Calculated properties

When TiWPtAl [No. 99] is calculated with GGA-PBEsol, the min. optical phonon freq. at Γ (imag. as negative) is 116.3 cm^-1.
When LuScSi₂O₇ [No. 5] is calculated with MACE-MPA-0 (machine-learned potential), the min. optical phonon freq. at Γ (imag. as negative) is 117.5 cm^-1.
When InTe [Fm-3m] (-2.4% biaxial strain in the (001) plane) is calculated with PET-OMat-S (machine-learned potential), the min. optical phonon freq. at Γ (imag. as negative) is 20.44 cm^-1.
We ran PET-OMat-S (machine-learned potential) on InAl₆ [No. 12] and found that its min. optical phonon freq. at Γ (imag. as negative) is 43.26 cm^-1.